Relaxed structures from a DFT study of these cases:
- a Ga dangling bond (backed by three N) with added Br near the interface of SiO2 on the polar faces of GaN
- a Ga dangling bond (backed by three N) near the interface of SiO2 on the polar faces of GaN

They can include metastable forms and reference structures, such as a clean host or a free molecule. Learned potentials proposed many of the starting structures, and made any amorphous part.

A periodic cell (BrGa79H5N75O73Si33, charge -2), relaxed in r2SCAN:
266
Lattice="11.4786 0 0 -0.4415 11.4701 0 0.483 -0.349 25.1699" pbc="T T T"
N 2.284 8.869 0.419
N 8.45 7.226 0.488
N 4.58 11.13 0.577
N 9.365 4.205 0.676
N 6.237 4.904 0.723
N 3.209 5.755 0.696
N 0.102 6.499 0.696
N 5.4 8.031 0.664
N 1.873 0.484 0.829
N 0.995 3.493 0.828
N 10.696 9.585 0.803
N 7.708 10.37 0.806
N 10.299 1.211 0.883
N 7.181 1.946 0.87
N 4.095 2.747 0.944
Ga 10.241 7.758 1.247
Ga 4.059 9.366 1.21
Ga 3.707 0.906 1.337
Ga 8.001 5.457 1.261
Ga 1.864 7.08 1.26
Ga 7.186 8.567 1.316
Ga 1.012 10.112 1.317
Ga 6.746 0.132 1.368
Ga 8.959 2.454 1.423
Ga 2.748 4.02 1.43
Ga 11.105 4.761 1.355
Ga 4.984 6.224 1.365
Ga 0.548 1.729 1.488
Ga 5.865 3.209 1.512
Ga 9.437 10.908 1.475
N 8.039 5.521 3.238
N 1.879 7.067 3.228
N 10.234 7.798 3.223
N 4.074 9.337 3.197
N 6.735 0.143 3.315
N 3.667 0.916 3.303
N 11.127 4.748 3.302
N 4.967 6.277 3.296
N 7.172 8.558 3.257
N 1.006 10.091 3.263
N 0.566 1.704 3.397
N 8.931 2.463 3.363
N 5.852 3.218 3.417
N 2.751 4.003 3.353
N 9.398 10.867 3.388
Ga 0.102 6.548 3.905
Ga 8.49 7.286 3.934
Ga 5.397 8.07 3.924
Ga 2.333 8.832 3.927
Ga 10.722 9.563 3.939
Ga 1.9 0.403 3.951
Ga 10.268 1.194 4.006
Ga 7.169 1.923 4.001
Ga 4.069 2.704 3.999
Ga 0.984 3.5 3.991
Ga 9.354 4.265 3.958
Ga 6.296 5.022 3.984
Ga 3.197 5.797 3.953
Ga 7.615 10.338 3.963
Ga 4.527 11.101 3.95
N 1.886 0.407 5.886
N 10.264 1.188 5.934
N 7.149 1.938 5.924
N 4.066 2.719 5.936
N 0.984 3.488 5.911
N 9.347 4.27 5.897
N 6.283 5.029 5.922
N 3.205 5.79 5.89
N 0.108 6.547 5.864
N 8.489 7.301 5.884
N 5.409 8.066 5.881
N 2.335 8.837 5.873
N 10.728 9.579 5.879
N 7.611 10.345 5.902
N 4.528 11.109 5.896
Ga 0.576 1.689 6.541
Ga 8.914 2.472 6.525
Ga 11.128 4.756 6.524
Ga 1.881 7.059 6.535
Ga 10.251 7.814 6.544
Ga 9.39 10.845 6.529
Ga 6.732 0.15 6.573
Ga 3.643 0.914 6.557
Ga 5.843 3.242 6.571
Ga 2.741 4.019 6.561
Ga 8.032 5.54 6.599
Ga 4.959 6.296 6.597
Ga 7.168 8.569 6.579
Ga 4.097 9.331 6.576
Ga 1.008 10.103 6.552
N 8.892 2.473 8.438
N 6.743 0.159 8.511
N 3.643 0.925 8.49
N 0.58 1.682 8.473
N 5.836 3.258 8.511
N 2.715 4.032 8.494
N 11.118 4.73 8.451
N 1.884 7.061 8.467
N 10.246 7.826 8.491
N 7.178 8.577 8.526
N 4.113 9.329 8.515
N 1.02 10.121 8.496
N 9.408 10.845 8.46
N 8.011 5.546 8.553
N 4.95 6.291 8.552
Ga 10.244 1.203 8.997
Ga 0.105 6.523 9.039
Ga 4.045 2.742 9.083
Ga 0.966 3.463 9.148
Ga 9.345 4.236 9.112
Ga 1.899 0.422 9.191
Ga 7.146 1.961 9.152
Ga 3.183 5.795 9.211
Ga 8.492 7.319 9.227
Ga 2.342 8.841 9.171
Ga 10.752 9.603 9.158
Ga 7.65 10.363 9.159
Ga 4.527 11.118 9.18
Ga 6.245 5.021 9.272
Ga 5.426 8.065 9.266
N 10.209 1.232 10.871
N 0.094 6.481 10.929
N 3.986 2.797 10.969
N 9.322 4.211 11.02
N 7.127 1.98 11.099
N 0.916 3.408 11.107
N 2.34 8.836 11.082
N 10.803 9.619 11.138
N 7.719 10.392 11.101
N 4.531 11.165 11.107
N 1.925 0.451 11.198
N 3.15 5.808 11.187
N 8.541 7.312 11.223
N 5.498 8.041 11.203
N 6.21 4.985 11.288
Ga 11.086 4.73 11.617
Ga 1.791 7.099 11.633
Ga 9.514 10.957 11.627
Ga 6.751 0.168 11.697
Ga 3.747 1.037 11.698
Ga 0.436 1.586 11.655
Ga 8.91 2.444 11.691
Ga 10.361 7.801 11.659
Ga 5.719 3.141 11.755
Ga 2.672 3.99 11.803
Ga 8.042 5.474 11.776
Ga 7.225 8.641 11.878
Ga 1.132 10.111 11.893
Ga 4.907 6.339 11.971
Ga 4.13 9.35 12.06
O 11.034 0.347 13.133
O 4.901 2.09 13.242
H 2.606 3.892 13.326
O 11.01 4.908 13.408
O 6.809 0.029 13.479
O 9.098 2.069 13.47
O 8.341 5.183 13.53
O 1.712 10.225 13.626
Br 0.339 7.676 13.662
O 7.427 9.02 13.665
O 4.769 6.342 13.815
Si 9.947 0.941 14.246
Si 9.731 5.185 14.328
Si 7.166 10.448 14.385
O 8.627 11.132 14.747
Si 4.97 2.448 14.838
O 6.115 3.618 14.941
O 3.098 8.091 14.903
Si 2.486 9.611 14.894
Si 3.904 6.698 15.126
O 3.701 10.649 15.083
O 9.732 6.588 15.223
O 3.502 2.956 15.324
O 2.762 5.528 15.345
O 10.73 1.582 15.515
O 9.82 4.063 15.476
O 6.259 10.348 15.746
O 5.44 1.261 15.832
O 0.927 3.561 15.843
Si 2.474 4.049 15.941
Si 10.888 3.073 16.138
O 7.445 5.741 16.077
Si 4.873 11.127 16.052
O 1.554 9.641 16.229
Si 6.825 4.232 16.258
Si 8.661 6.806 16.398
O 4.786 6.794 16.541
O 8.353 8.405 16.62
O 7.833 3.152 16.92
O 10.545 9.901 16.903
O 5.631 4.441 17.344
O 2.74 4.113 17.517
Si 0.57 9.623 17.473
Si 9.073 9.574 17.503
O 4.381 10.789 17.559
O 10.381 3.064 17.704
Si 5.313 5.95 17.849
O 8.125 10.874 17.774
O 9.211 6.361 17.867
Si 8.82 3.082 18.209
O 0.609 8.195 18.283
O 1.021 10.809 18.507
O 6.67 6.422 18.67
Si 2.822 4.877 18.91
O 4.124 5.85 18.946
O 8.562 1.725 19.033
O 9.428 9.094 19.024
Si 4.923 -0.204 19.09
Si 8.038 0.207 19.106
O 1.516 5.802 19.148
Si 8.194 5.93 19.059
O 8.401 4.32 19.192
O 6.458 0.205 19.314
O 4.035 1.141 19.309
Si 1.034 7.287 19.563
Si 1.239 -0.136 20.028
O 2.948 3.666 19.959
O 4.029 10.016 20.041
O 1.678 1.405 20.272
Si 3.158 2.106 20.285
O 2.281 8.021 20.28
O 8.636 6.626 20.448
Si 9.514 10.027 20.356
O 8.185 10.929 20.425
O 10.725 11.095 20.39
O 11.276 7.048 20.608
Si 2.867 9.362 20.966
O 1.68 10.458 21.057
Si 9.836 7.314 21.288
O 9.654 8.91 21.495
O 3.969 2.208 21.675
O 5.342 0.037 22.323
O 3.243 8.943 22.495
Si 4.836 1.475 22.803
O 9.684 6.723 22.817
O 5.75 8.958 23.373
O 4.91 4.463 23.492
O 11.069 4.579 23.519
O 2.324 5.063 23.532
O 1.104 7.658 23.49
O 6.053 2.237 23.563
O 9.773 2.236 23.588
O 8.357 4.41 23.599
O 6.985 6.573 23.633
O 1.115 1.205 23.703
O 7.781 -0.244 23.766
O 4.289 6.908 23.772
O 8.349 8.646 23.773
Si 2.264 8.715 23.788
Ga 5.595 10.693 23.769
O 9.908 10.672 23.79
O 3.692 1.034 23.935
Ga 0.753 5.904 23.916
Si 8.541 7.061 23.918
O 1.61 10.213 23.857
Si 9.785 3.774 24.026
Ga 6.6 4.011 23.957
Ga 10.851 0.908 24.089
Si 3.774 5.389 24.074
Si 5.741 7.564 24.067
Si 2.298 0.29 24.244
Si 8.444 10.179 24.209
H 7.632 1.567 25.014
H 1.488 3.094 24.975
H 11.128 9.354 24.956
H 4.654 2.429 25.1

A periodic cell (BrGa79H5N75O73Si33, charge +2), relaxed in r2SCAN:
266
Lattice="11.4786 0 0 -0.4415 11.4701 0 0.483 -0.349 25.1699" pbc="T T T"
N 2.298 8.875 0.44
N 8.458 7.232 0.515
N 4.594 11.139 0.602
N 9.378 4.215 0.706
N 6.246 4.914 0.749
N 3.218 5.765 0.724
N 0.114 6.511 0.724
N 5.408 8.04 0.689
N 1.888 0.492 0.85
N 10.71 9.594 0.83
N 7.723 10.379 0.843
N 10.313 1.219 0.908
N 7.194 1.957 0.895
N 1.007 3.504 0.853
N 4.106 2.758 0.967
Ga 10.25 7.767 1.248
Ga 4.069 9.377 1.208
Ga 3.721 0.916 1.333
Ga 8.01 5.463 1.262
Ga 1.876 7.092 1.261
Ga 7.195 8.577 1.319
Ga 1.028 10.122 1.313
Ga 6.759 0.143 1.369
Ga 8.973 2.462 1.426
Ga 2.759 4.03 1.438
Ga 11.118 4.772 1.36
Ga 4.993 6.233 1.369
Ga 0.563 1.738 1.49
Ga 5.877 3.218 1.518
Ga 9.454 10.92 1.486
N 4.085 9.354 3.222
N 6.747 0.159 3.339
N 3.678 0.93 3.327
N 11.143 4.764 3.328
N 8.054 5.535 3.263
N 4.978 6.293 3.319
N 1.891 7.083 3.257
N 10.247 7.814 3.251
N 7.184 8.572 3.281
N 1.019 10.107 3.286
N 0.581 1.719 3.418
N 8.946 2.477 3.387
N 5.864 3.229 3.438
N 2.763 4.018 3.379
N 9.414 10.883 3.419
Ga 1.912 0.419 3.943
Ga 3.209 5.812 3.944
Ga 0.115 6.562 3.896
Ga 8.502 7.3 3.926
Ga 5.407 8.087 3.908
Ga 2.345 8.851 3.921
Ga 10.738 9.579 3.934
Ga 4.54 11.118 3.942
Ga 10.284 1.212 4.002
Ga 7.186 1.937 3.994
Ga 4.081 2.717 3.989
Ga 0.995 3.514 3.989
Ga 9.37 4.279 3.951
Ga 6.309 5.035 3.968
Ga 7.628 10.355 3.95
N 1.896 0.429 5.909
N 7.169 1.958 5.941
N 0.994 3.508 5.934
N 9.369 4.288 5.918
N 6.296 5.044 5.93
N 3.219 5.81 5.91
N 0.122 6.567 5.896
N 8.501 7.321 5.91
N 5.417 8.09 5.898
N 2.346 8.862 5.904
N 10.742 9.602 5.907
N 7.625 10.368 5.917
N 4.541 11.131 5.923
N 10.282 1.212 5.96
N 4.077 2.737 5.953
Ga 3.652 0.938 6.537
Ga 0.59 1.712 6.537
Ga 8.932 2.493 6.515
Ga 5.857 3.256 6.543
Ga 2.752 4.034 6.537
Ga 11.144 4.774 6.517
Ga 1.897 7.079 6.51
Ga 10.265 7.836 6.52
Ga 7.177 8.596 6.542
Ga 1.02 10.131 6.535
Ga 9.401 10.874 6.507
Ga 6.749 0.174 6.55
Ga 8.046 5.547 6.566
Ga 4.98 6.313 6.558
Ga 4.109 9.355 6.554
N 6.76 0.187 8.523
N 3.648 0.953 8.504
N 0.604 1.71 8.508
N 8.913 2.501 8.455
N 5.85 3.271 8.508
N 2.726 4.054 8.496
N 11.142 4.763 8.49
N 4.982 6.315 8.549
N 1.908 7.087 8.486
N 10.256 7.856 8.519
N 7.178 8.611 8.525
N 1.03 10.153 8.53
N 9.414 10.879 8.469
N 8.026 5.548 8.551
N 4.119 9.362 8.556
Ga 10.263 1.234 8.992
Ga 0.13 6.557 8.992
Ga 7.166 1.989 9.129
Ga 4.06 2.772 9.053
Ga 0.99 3.491 9.149
Ga 9.365 4.256 9.1
Ga 8.471 7.328 9.135
Ga 2.332 8.865 9.11
Ga 10.748 9.654 9.111
Ga 7.664 10.394 9.147
Ga 4.547 11.183 9.111
Ga 1.915 0.457 9.2
Ga 6.263 5.023 9.226
Ga 3.221 5.8 9.158
Ga 5.449 8.075 9.191
N 10.232 1.262 10.877
N 4.002 2.822 10.947
N 0.13 6.581 10.947
N 7.134 1.999 11.1
N 9.361 4.25 11.052
N 3.205 5.815 11.143
N 2.354 8.862 11.123
N 7.738 10.416 11.104
N 4.534 11.2 11.104
N 0.928 3.465 11.177
N 8.483 7.327 11.151
N 5.471 8.098 11.23
N 10.806 9.636 11.166
N 1.944 0.469 11.276
N 6.223 5.011 11.273
Ga 10.27 7.845 11.386
Ga 1.87 7.073 11.549
Ga 4.137 9.403 11.485
Ga 11.107 4.808 11.557
Ga 9.514 11.001 11.647
Ga 6.795 0.201 11.717
Ga 3.76 1.103 11.732
Ga 0.439 1.617 11.684
Ga 8.923 2.46 11.685
Ga 5.731 3.16 11.729
Ga 8.039 5.5 11.73
Ga 2.721 4.01 11.806
Ga 7.252 8.681 11.879
Ga 1.082 10.143 11.92
Ga 4.932 6.326 11.956
O 11.009 0.353 13.15
O 4.877 2.023 13.191
H 2.727 3.967 13.334
O 10.964 5.648 13.329
O 6.219 11.268 13.447
O 9.021 2.03 13.45
O 8.368 5.267 13.485
O 7.45 8.919 13.671
O 1.478 9.813 13.662
O 4.79 6.461 13.79
Br 1 6.706 14.02
Si 9.886 0.928 14.253
Si 9.657 5.423 14.384
Si 7.128 10.339 14.399
O 8.554 11.111 14.694
Si 4.954 2.326 14.813
O 2.783 7.792 14.811
O 6.064 3.535 14.908
Si 2.337 9.433 14.949
O 3.71 10.273 14.959
O 10.001 4.128 15.222
Si 3.958 6.582 15.156
O 3.478 2.746 15.342
O 9.69 6.763 15.284
O 3.008 5.301 15.418
O 10.654 1.6 15.505
O 5.387 1.05 15.681
O 0.959 3.515 15.748
O 6.212 10.196 15.74
Si 2.526 3.868 16.012
O 7.428 5.762 15.97
Si 4.796 10.936 15.998
Si 10.9 3.098 16.08
Si 6.782 4.254 16.189
O 1.542 9.543 16.317
Si 8.553 6.886 16.444
O 4.787 6.891 16.532
O 8.229 8.462 16.651
O 7.857 3.231 16.81
O 10.511 9.832 16.849
O 5.569 4.491 17.235
Si 0.489 9.566 17.538
Si 9.036 9.607 17.503
O 4.227 10.722 17.486
O 10.343 3.19 17.607
O 2.651 3.951 17.588
O 8.127 10.932 17.7
Si 5.262 5.968 17.846
O 9.129 6.383 17.863
Si 8.788 3.129 18.151
O 0.539 8.128 18.297
O 0.916 10.777 18.532
O 6.615 6.419 18.651
O 8.517 1.756 18.926
Si 2.752 4.814 18.942
O 4.036 5.818 18.87
Si 4.85 -0.227 19.024
Si 7.99 0.236 19.03
O 9.404 9.147 19.015
O 6.4 0.184 19.134
Si 8.14 5.939 19.081
O 8.337 4.329 19.153
O 1.453 5.752 19.152
O 3.99 1.134 19.256
Si 0.993 7.244 19.592
O 2.931 3.649 20.02
O 3.979 10.013 20.005
Si 1.183 -0.156 20.069
O 1.664 1.372 20.293
Si 3.144 2.072 20.298
O 2.266 7.983 20.253
Si 9.445 10.065 20.368
O 8.116 10.975 20.363
O 10.667 11.118 20.446
O 8.592 6.629 20.454
O 11.232 7.057 20.634
Si 2.839 9.332 20.949
O 1.626 10.399 21.055
Si 9.788 7.331 21.304
O 9.553 8.924 21.486
O 3.991 2.164 21.66
O 5.364 0.032 22.33
O 3.237 8.918 22.471
Si 4.858 1.47 22.811
O 9.663 6.733 22.826
O 5.74 8.963 23.397
O 4.914 4.464 23.52
O 11.072 4.593 23.547
O 1.104 7.667 23.517
O 6.068 2.241 23.576
O 9.773 2.24 23.628
O 8.366 4.431 23.639
O 2.325 5.059 23.565
O 1.129 1.211 23.73
O 6.979 6.571 23.659
O 7.798 -0.235 23.805
O 4.283 6.916 23.802
O 8.338 8.646 23.82
Si 2.28 8.713 23.784
Ga 5.616 10.7 23.775
O 9.926 10.666 23.825
Ga 0.76 5.913 23.926
Si 8.533 7.059 23.94
O 1.648 10.218 23.874
O 3.716 1.041 23.955
Si 9.794 3.781 24.047
Ga 6.607 4.015 23.961
Ga 10.863 0.911 24.096
Si 3.777 5.392 24.092
Si 5.739 7.567 24.084
Si 8.458 10.181 24.237
Si 2.319 0.298 24.255
H 7.646 1.579 25.037
H 1.502 3.108 24.998
H 11.137 9.365 24.982
H 4.663 2.442 25.121

A periodic cell (BrGa79H5N75O73Si33, charge +1, net moment 1 μB), relaxed in r2SCAN:
266
Lattice="11.4786 0 0 -0.4415 11.4701 0 0.483 -0.349 25.1699" pbc="T T T"
N 2.261 8.877 0.424
N 8.431 7.238 0.49
N 4.559 11.135 0.588
N 9.338 4.215 0.694
N 6.214 4.916 0.737
N 3.188 5.765 0.707
N 0.079 6.509 0.704
N 5.381 8.035 0.669
N 1.843 0.483 0.843
N 0.971 3.502 0.842
N 10.67 9.592 0.816
N 7.683 10.372 0.81
N 10.272 1.221 0.898
N 7.152 1.954 0.886
N 4.066 2.76 0.96
Ga 10.214 7.764 1.239
Ga 4.036 9.369 1.199
Ga 3.68 0.913 1.321
Ga 11.079 4.77 1.35
Ga 7.977 5.472 1.256
Ga 1.839 7.089 1.251
Ga 7.163 8.573 1.306
Ga 0.986 10.115 1.313
Ga 6.724 0.137 1.362
Ga 8.931 2.463 1.422
Ga 2.72 4.033 1.435
Ga 4.959 6.235 1.366
Ga 0.523 1.736 1.485
Ga 5.839 3.219 1.516
Ga 9.409 10.918 1.471
N 1.847 7.072 3.239
N 10.196 7.805 3.232
N 4.04 9.345 3.206
N 6.699 0.153 3.325
N 3.633 0.926 3.309
N 11.093 4.756 3.311
N 8.003 5.532 3.251
N 4.933 6.287 3.31
N 7.135 8.567 3.262
N 0.972 10.099 3.275
N 0.533 1.715 3.406
N 8.893 2.474 3.376
N 5.817 3.228 3.432
N 2.717 4.013 3.37
N 9.358 10.878 3.399
Ga 1.868 0.414 3.937
Ga 0.066 6.555 3.889
Ga 8.449 7.296 3.928
Ga 5.362 8.08 3.915
Ga 2.299 8.838 3.917
Ga 10.684 9.572 3.923
Ga 4.491 11.11 3.941
Ga 10.233 1.206 3.995
Ga 7.134 1.93 3.998
Ga 4.035 2.709 3.995
Ga 0.947 3.51 3.988
Ga 9.32 4.276 3.951
Ga 6.261 5.031 3.983
Ga 3.165 5.805 3.952
Ga 7.574 10.344 3.954
N 1.844 0.425 5.887
N 10.219 1.208 5.938
N 7.104 1.947 5.938
N 4.023 2.724 5.95
N 0.939 3.501 5.923
N 9.305 4.285 5.906
N 6.236 5.041 5.939
N 3.168 5.799 5.909
N 0.059 6.556 5.866
N 8.429 7.317 5.896
N 5.358 8.078 5.893
N 2.288 8.843 5.883
N 10.674 9.594 5.876
N 7.55 10.352 5.911
N 4.479 11.121 5.907
Ga 0.531 1.702 6.535
Ga 8.868 2.491 6.52
Ga 11.082 4.768 6.523
Ga 1.827 7.059 6.514
Ga 10.197 7.824 6.514
Ga 0.956 10.123 6.512
Ga 9.329 10.866 6.497
Ga 6.678 0.164 6.571
Ga 3.595 0.925 6.558
Ga 5.798 3.252 6.567
Ga 2.697 4.022 6.552
Ga 7.988 5.55 6.593
Ga 4.92 6.314 6.597
Ga 7.107 8.582 6.583
Ga 4.05 9.346 6.561
N 8.84 2.496 8.445
N 9.321 10.873 8.431
N 6.673 0.175 8.532
N 3.588 0.933 8.513
N 0.536 1.69 8.484
N 5.786 3.27 8.522
N 2.669 4.029 8.498
N 11.073 4.746 8.471
N 1.822 7.048 8.467
N 10.175 7.84 8.468
N 4.044 9.351 8.527
N 0.956 10.141 8.463
N 7.969 5.555 8.558
N 4.916 6.318 8.586
N 7.087 8.59 8.559
Ga 10.193 1.217 8.98
Ga 0.024 6.546 9.027
Ga 4 2.749 9.09
Ga 9.303 4.25 9.127
Ga 2.254 8.847 9.068
Ga 10.671 9.63 9.076
Ga 1.841 0.421 9.2
Ga 7.101 1.976 9.153
Ga 0.917 3.472 9.158
Ga 3.15 5.778 9.175
Ga 8.426 7.335 9.208
Ga 7.586 10.379 9.161
Ga 4.468 11.139 9.176
Ga 6.216 5.024 9.27
Ga 5.336 8.097 9.294
N 10.157 1.257 10.855
N 3.947 2.802 10.983
N 9.296 4.233 11.048
N 0.001 6.555 10.954
N 2.218 8.809 10.993
N 10.707 9.668 11.005
N 7.072 1.984 11.106
N 0.867 3.426 11.129
N 7.648 10.408 11.11
N 1.876 0.419 11.243
N 3.12 5.786 11.172
N 8.428 7.348 11.191
N 4.45 11.159 11.152
N 6.19 5.01 11.29
N 5.3 8.146 11.327
Ga 1.748 7.045 11.43
Ga 10.234 7.883 11.643
Ga 9.452 10.985 11.586
Ga 6.705 0.189 11.742
Ga 3.681 1.069 11.729
Ga 0.386 1.592 11.664
Ga 8.865 2.458 11.689
Ga 11.05 4.77 11.658
Ga 5.682 3.162 11.778
Ga 2.625 3.98 11.832
Ga 8.018 5.511 11.81
Ga 3.86 9.433 11.801
Ga 7.139 8.671 11.907
Ga 0.995 10.058 11.909
Ga 4.869 6.315 11.989
O 11.081 0.384 13.093
O 4.94 2.08 13.244
O 2.477 9.904 13.279
O 9.078 2.033 13.444
H 2.61 3.873 13.351
O 11.168 5.286 13.383
O 6.708 -0.101 13.499
O 8.485 5.325 13.529
Br 11.241 8.525 13.721
O 7.348 8.95 13.693
O 4.87 6.227 13.806
Si 9.964 0.932 14.22
Si 9.875 5.31 14.341
Si 7.177 10.398 14.406
O 8.664 11.076 14.604
Si 5.064 2.437 14.855
O 6.214 3.604 14.922
O 3.284 7.986 14.858
Si 2.742 9.498 14.882
Si 4.037 6.573 15.146
O 3.873 10.577 15.158
O 3.591 2.914 15.332
O 9.966 4.025 15.295
O 2.856 5.46 15.347
O 9.888 6.609 15.335
O 10.737 1.547 15.495
O 5.547 1.254 15.838
O 1.019 3.477 15.765
O 6.388 10.36 15.829
Si 2.547 3.987 15.955
O 1.57 9.61 15.995
Si 10.965 3.054 16.082
O 7.567 5.721 16.071
Si 5.003 11.136 16.145
Si 6.939 4.213 16.248
O 4.919 6.721 16.528
Si 8.749 6.805 16.454
O 8.419 8.402 16.621
O 7.97 3.141 16.877
O 10.636 9.863 16.857
O 5.745 4.393 17.339
Si 0.681 9.588 17.364
O 2.769 4.063 17.529
Si 9.172 9.555 17.503
O 10.48 3.119 17.64
O 4.47 10.812 17.624
O 8.261 10.878 17.767
Si 5.417 5.893 17.866
O 9.293 6.368 17.915
Si 8.934 3.086 18.191
O 0.757 8.172 18.184
O 1.182 10.776 18.372
O 6.755 6.383 18.688
Si 2.884 4.862 18.907
O 4.195 5.821 18.915
O 8.711 1.722 19.005
O 9.521 9.05 19.009
Si 8.177 0.21 19.104
O 1.592 5.803 19.135
Si 8.279 5.911 19.097
Si 5.056 -0.197 19.166
O 8.492 4.3 19.186
O 6.597 0.212 19.32
O 4.181 1.151 19.393
Si 1.116 7.295 19.523
Si 1.355 -0.146 19.891
O 3.041 3.676 19.971
O 1.737 1.412 20.11
O 4.172 10.002 20.092
O 2.353 8.044 20.248
O 10.851 11.053 20.249
Si 3.206 2.108 20.278
Si 9.629 10.006 20.326
O 8.318 10.929 20.42
O 8.71 6.609 20.485
O 11.345 7.075 20.563
Si 2.946 9.372 20.953
O 1.794 10.506 20.97
Si 9.92 7.322 21.293
O 9.757 8.921 21.496
O 3.878 2.198 21.743
O 5.371 0.078 22.324
O 3.242 8.967 22.506
Si 4.8 1.488 22.829
O 9.736 6.746 22.837
O 5.74 8.968 23.385
O 4.899 4.471 23.501
O 11.067 4.56 23.544
O 1.098 7.654 23.485
O 9.728 2.236 23.62
O 6.011 2.264 23.592
O 8.351 4.439 23.611
O 2.306 5.06 23.55
O 6.986 6.582 23.632
O 1.104 1.227 23.728
O 7.765 -0.227 23.785
O 4.283 6.909 23.775
Si 2.242 8.725 23.776
O 8.344 8.656 23.759
Ga 5.584 10.7 23.774
O 9.899 10.683 23.811
Ga 0.732 5.907 23.91
Si 8.549 7.071 23.902
O 1.568 10.213 23.855
O 3.697 0.982 23.973
Si 9.768 3.778 24.037
Ga 6.596 4.049 23.959
Ga 10.834 0.922 24.089
Si 3.754 5.397 24.079
Si 5.735 7.567 24.064
Si 8.43 10.186 24.204
Si 2.271 0.284 24.252
H 7.61 1.577 25.029
H 1.465 3.104 24.988
H 11.102 9.365 24.968
H 4.632 2.454 25.116
